Calculated properties

formula  space group  case  method  remark  result
CsKCd2P2  C2/m  -  N12-SX  -  computed band gap 1.09 eV
(010) Cs2SnHg2Te4 surface  C2/m, monoclinic  film 7.0 angstroms in thickness  DFT (PBEsol)  -  surface energy 0.22 J/m²
RbK2Bi  P-6m2  (11-20) surface, 15.4 Å film  WC  doubtful: it includes the strain energy of another functional's geometry  surface energy 0.31 J/m²
hexagonal-diamond Ge  P63/mmc  -  evGW0@r²SCAN  -  computed widest gap near the Fermi level 0.334 eV; computed gap between filled and empty levels 0.334 eV
CoPt2Ni3  P3m1  (11-20) surface, 7.9 Å film  PET-OMat-S (machine-learned potential)  -  surface energy 2.19 J/m²
LiMgBN2  I-4m2  (100) surface, 7.6 Å film  hybrid DFT (HSE06)  -  electron affinity 1.91 eV
(110) CrRu2Zn surface  P4/mmm, tetragonal  film 4.1 angstroms in thickness  HISS  doubtful  work function 4.76 eV
(010) Ca3Ir2Ge4 surface  C2/m, monoclinic  film 8.6 angstroms in thickness  vdW-DF3-opt2  -  density of states within about 0.2 eV of the Fermi level 0.457 states/eV per atom
Sc6As5Te  C2/m, monoclinic  neutral Te_Sc defect (site 2 of 2), 36-atom host supercell, chemical potentials taken from the elemental phases  WC  doubtful: it includes the strain energy of another functional's geometry  formation energy 5.05 eV
CaLaCd2  Fm-3m, cubic  Sc_Ca defect, x_Sc = 25%  TPSS  -  density of states within about 0.4 eV of the Fermi level 0.803 states/eV per atom
NiCu2  P-3m1, trigonal  neutral V_Ni defect, 27-atom supercell  DFT (PBEsol)  doubtful  net spin moment of the cell 0.787 μB
(10-10) SrMgAl4 surface  P6/mmm, hexagonal  film 16.1 angstroms in thickness  r²SCAN+SOC  -  surface energy 1.08 J/m²
molybdenum  Im-3m, cubic  Si_Mo defect, 1 out of 32  OFR2  -  density of states within about 0.4 eV of the Fermi level 0.623 states/eV per atom
gamma-MoC  P-6m2  Ga substituting for Mo, 1 in 18  DFT (r2SCAN)  -  lattice constant a 2.920 Å; lattice constant c 2.809 Å; mean distance from the doped site to its 6 nearest neighbours 2.289 Å; change in volume per atom 0.302 %
AlB2  P6/mmm  Cr substituting for Al, 6.25% Cr  DFT (PBEsol)  -  lattice constant a 2.989 Å; lattice constant c 3.240 Å; mean distance from the doped site to its 12 nearest neighbours 2.353 Å; change in volume per atom -1.221 %
CoPtNi3Al3  Pm, monoclinic  neutral V_Al defect (site 1 of 3), 24-atom host supercell, chemical potentials taken from the elemental phases  DFT (PBEsol)  -  formation energy 2.78 eV
CuI2O6  P21, monoclinic  S_O defect (site 3 of 6), 1 out of 24  PBEsol+D3(BJ)  doubtful: the run may have ended in a false, metastable or unconverged electronic or spin state  net spin moment of the cell 2 μB; largest spin moment on one atom 0.574 μB
Cu3Au-type Pt3Sn  -  Ge_Pt defect, 1 out of 24  DFT (r2SCAN)  -  substitution energy 1.78 eV
BaIr2BAs  I4mm, tetragonal  -  DFT (PBEsol)  -  elastic constant C33 113.4 GPa; elastic constant C44 42.89 GPa; Poisson's ratio (Hill average) 0.246; longitudinal speed of sound in a polycrystal 4.158 km/s; transverse speed of sound in a polycrystal 2.414 km/s; elastic Debye temperature 300.0 K
KSO4  P-1, triclinic  neutral O_i defect, 24-atom host supercell, chemical potentials taken from the elemental phases  DFT (PBEsol)  -  formation energy 0.63 eV
CsCaMnCl6  C2  (100) surface, 10.4 Å film  DFT-LDA  -  electron affinity 6.06 eV
ordered Ge0.5Si0.5O2  P-421m, tetragonal  neutral V_Si defect, 24-atom host supercell, chemical potentials taken from the elemental phases  LAK  doubtful: it includes the strain energy of another functional's geometry  formation energy 14.95 eV
Sr2CaIr  Pnma, orthorhombic  -  DFT (r2SCAN)  -  density of states within about 0.4 eV of the Fermi level 0.519 states/eV per atom
ordered Sr0.75Ca0.25Al2  P3m1, trigonal  La_Sr defect (next to 12 Al and 4 Sr), 1 out of 9  DFT (r2SCAN)  -  substitution energy -0.74 eV
Hf2TiPd2Ni2As4  Pm  -  PET-OMat-S (machine-learned potential)  -  elastic Debye temperature 317.0 K
Mg5Sc6Al  Cmmm, orthorhombic  Ag_Mg defect (next to 6 Mg and 8 Sc), 1 out of 15  DFT (r2SCAN)  -  density of states within about 0.4 eV of the Fermi level 0.871 states/eV per atom
Hf3Si2  P4/mbm  -  DFT-LDA  -  density of states within about 0.4 eV of the Fermi level 0.673 states/eV per atom
(110) Heusler MnRu2Sn surface  -  film 8.7 angstroms in thickness  DFT (PBEsol)  not the ground state  computed band gap 0.00 eV
Mg5VO6  C2/m, monoclinic  neutral Vac_Mg defect (site 3 of 3), 36-atom supercell  DFT (r2SCAN)  -  mean outward shift of the defect site's first shell of neighbours 0.131 Å; largest shift of a host atom 0.164 Å
silicon dioxide  Pnnm, orthorhombic  Ge_Si defect, 1 out of 16  hybrid DFT (HSE06)  doubtful: two programs disagree under PBEsol  lattice constant c 8.668 Å; mean distance from the doped site to its 4 nearest neighbours 1.726 Å
MgCd2Cl6  -  neutral V_Cl defect (next to 1 Cd and 2 Mg) in a sheet, 27-atom supercell  HSEsol  doubtful  electron affinity 4.20 eV
BiSb2Te4  R-3m, rhombohedral  -  DFT-LDA  doubtful  density of states within about 0.2 eV of the Fermi level 0.495 states/eV per atom